α-cristobalite SiO2(101) surface with 4.9 single silanol groups per nm², band of the bend of OH bonded to Hf (one mode per cell) at the reacting site before the step Hf-O-H* + SiMe3(NMe2) → Hf-O-SiMe3* + HNMe2 (earlier: HfCl4 binds at O-H and loses Cl as HCl, then H2O replaces the grafted group's Cl with OH, releasing HCl (three times)), slab model with a cell area of 1.6 nm² by PBEsol (remark: not checked against measurements; less sure, as it couples to atoms that were held; rough, from few k-points) => per-cell infrared absorption intensity summed over x and y in the surface plane 130 km/mol